First-principles data

Compound & Theory & Remark & Result \\
\hline
YPt$_{2}$(100) [Fd$\bar{3}$m] on NbGa$_{3}$(001) [I4/mmm] & r²SCAN+rVV10 & - & separation work 3.34 J/m2; shortest film–substrate distance 2.57 angstrom; work function of YPt$_{2}$ minus that of NbGa$_{3}$ -0.213 eV \\
RbLuO$_{2}$(10$\bar{1}$4) [R$\bar{3}$m] on KLuS$_{2}$(10$\bar{1}$4) [R$\bar{3}$m], lattice match 3 & r²SCAN+rVV10 & - & separation work 0.760 J/m2; shortest film–substrate distance 2.11 angstrom; interface dipole potential step ΔV -1.52 eV \\
I4/mcm Pt3Ge(211) on Fm-3m MgO(100) & r²SCAN+rVV10 & this method failed a lab check: work of separation & separation work 0.939 J/m2 \\
Zr$_{5}$Te$_{6}$(11$\bar{2}$0) [P$\bar{3}$m1] on Nb$_{2}$Se$_{3}$(10$\bar{1}$) [P2$_{1}$/m] & r²SCAN+rVV10 & - & separation work 1.11 J/m2; shortest film–substrate distance 2.71 angstrom; work function of Zr$_{5}$Te$_{6}$ minus that of Nb$_{2}$Se$_{3}$ -1.18 eV \\